Formula, Symmetry, System, Method, Remark, Result
gas-phase Mn(SiH3)(CO)4 fragmentation yielding Mn(CO)4 and SiH3, -, -, r²SCAN-D4//ωB97X-D3(BJ), not checked against measurements; a ground state's spin is unsure, bond dissociation energy at 0 K 2.43 eV
"hydroxylated (1-102) surface of α-Al2O3, with terminal and bridging OH at 4.1 and 4.1 nm⁻² respectively", -, "etch step *Al + *OH + HF(g) + HF(g) → *Al-F + HF(g) + H2O(g) (HF turning OH into H2O, with a second HF as the proton's relay), computational cell spanning 1.22 nm² in the surface plane", r²SCAN+rVV10, -, "calculated gap of the thin slab with its surface states (before the step) 5.19 eV; calculated gap of the thin slab with its surface states (after the step, with any gaseous product gone) 5.21 eV"
ordered Ga0.75Al0.25P, "P-43m, #215", "point defect Pt_{Al}, alloy with an ordered atomic arrangement", r2SCAN meta-GGA, -, "distance from the Pt atom to its nearest neighbour, P (charge +2) 2.32 Å; displacement of the Pt atom from the lattice site (charge +2) 0.06 Å; distance from the Pt atom to its nearest neighbour, P (charge -2) 2.32 Å; displacement of the Pt atom from the lattice site (charge -2) 0.02 Å; distance from the Pt atom to its nearest neighbour, P (charge -3) 2.31 Å; displacement of the Pt atom from the lattice site (charge -3) 0.02 Å"
interstitial H in amorphous In-Hf oxide (In:Hf = 5:1), -, "mean over samples, Fermi level at the conduction band minimum, against ½H2", DD-PBE0, "a learned potential made the glass; the activation energy is too high, to judge by measurements on In-Ga-Zn oxides", lowest formation energy plus long-range migration barrier (charge +1) 0.56 eV
oxo-transfer reaction RhH(CO)3 + N2O → RhH(O)(CO)3 + N2 in the gas phase, -, -, PW6B95-D3(BJ)//ωB97X-D3(BJ), "the same calculation in ωB97M-V missed its lab check on activation energies; part of the path wasn't followed, so the barrier may be higher; a far lower saddle may exist", "activation enthalpy at 298 K (from separated reactants, singlet path) 200.1 kJ/mol"
β-gallium sesquioxide, "C2/m, #12", "Cl_{O}-Li_{Ga} associate, charge +1, spin 1, on the Ga site with 4 O at a mean 1.84 Å and the O site with 3 Ga at a mean 1.91 Å, about Cs symmetry", DD-PBE0 on HSE06 geometries, -, net spin on all the Cl atoms 0.02 electrons; net spin on all the Ga atoms -0.04 electrons; net spin on all the Li atoms -0.01 electrons; net spin on all the O atoms 2.03 electrons
dissociation of SiH2I2* into SiH2I* and I* on the Si-terminated TaSi2(10-12) surface precovered with 11.8 Si atoms/nm², -, 1.53 nm² of surface per periodic cell, optB88-vdW//rev-vdW-DF2, not checked against measurements, reaction energy (each species adsorbed separately) -1.16 eV
gas-phase ligand exchange ScCp3 + AlCl3 → ScCp2Cl + AlCpCl2, -, -, PBE0-D3(BJ)//ωB97X-D3(BJ), not checked against measurements, reaction enthalpy at 298 K -53.4 kJ/mol
amorphous SiO2 on amorphous InGaZnO4 (model 2), -, O atom (bonded to 1 Si at 1.60 Å and 1 In at 2.08 Å with an angle of 135°; 2.4 Å from the defect's centre; 0.7 Å into the amorphous SiO2 from the interface) at interstitial H (charge +1; 0.6 Å into the amorphous InGaZnO4 from the interface) in a stack, r²SCAN ΔSCF on HSE06 geometries, atoms' shifts narrowly missed their lab check; one small model of the interface; atoms move off their sites, core-level O 1s binding-energy shift (relative to the same atom without the defect) 1.00 eV
reaction Ru(dmpd)2* + O* → Ru(CH3C(CH2)CC(CH2)CH3)(dmpd)* + OH* on Ru(10-11), -, "dmpd: 2,4-dimethylpentadienyl", harmonic transition-state theory on optB88-vdW//rev-vdW-DF2, the same calculation in rev-vdW-DF2 missed its lab check on barriers, "log10 of the forward rate constant in s⁻¹ (200 °C, per site at unit coverages) 4.5; log10 of the forward rate constant in s⁻¹ (300 °C, per site at unit coverages) 6.0; log10 of the forward rate constant in s⁻¹ (400 °C, per site at unit coverages) 7.1"
β-Si3N4(0001) slab with 6.0 F atoms and 6.0 NH groups per nm², -, "one impact of a neutral 50 eV Ar atom, normal incidence, impact parameter 0.15 Å to H (0.7 Å above the top) and 0.52 Å to N (0.2 Å below the top), slab at 0 K", r²SCAN molecular dynamics, "not checked against measurements; one trajectory, not a mean", "number of the slab's bonds left broken (between the atoms that remain, after relaxing) 0.00"
diamond cubic Si, Fd-3m, "Zn on Si's site next to interstitial Cr, charge -1, spin 5/2, about C3v symmetry, nucleus: Cr with 1 Zn at 2.48 Å and 9 Si at 2.51 to 2.78 Å, part of the defect and with the most spin", HSE06 hybrid DFT, not checked against measurements, quadrupole coupling eQVzz/h of ⁵³Cr 5.46 MHz; field-gradient asymmetry η 0.00
Co, Fm-3m, "in tension along [100], other stresses relaxed", DFT (PBEsol), past the first instability in PBEsol, strain energy (at 45% tensile strain) 806.8 meV/atom; strain energy (at 47.5% tensile strain) 863.5 meV/atom
rutile GeO2, P42/mnm, "Tc on Ge's site, charge -1, spin 1, about D2h symmetry, nucleus: Ge with 6 O at 1.84 to 1.92 Å, 3.46 Å from the atom with the most spin, mean of 4 alike", HSE06 hybrid DFT, the isotropic part lacks core polarization, principal ⁷³Ge hyperfine value (smallest in size) -4.86 MHz; principal ⁷³Ge hyperfine value (middle in size) -4.90 MHz; principal ⁷³Ge hyperfine value (largest in size) -5.45 MHz
the aqueous equilibrium [Zr(OH)2(H2O)6]²⁺ + C2H4O3 ⇌ [Zr(C2H3O3)(OH)(H2O)5]²⁺ + 2 H2O, -, "ligand, in any protonation state: glycolate", DLPNO-CCSD(T)/CBS//B3LYP-D4 plus ωB97M-V/SMD solvation with no outer waters, "not checked against measurements, and ωB97M-V/SMD's mean absolute error on binding constants is 9.3 log units", log10 of the equilibrium constant at 25 °C 6.1
InAl3P4, P-43m, "Ir on In's site, an ordered alloy", r2SCAN meta-GGA, this charge state isn't settled, Bader charge of the Ir atom (defect charge 0) -0.13 e; Bader charge of the Ir atom (defect charge -1) -0.17 e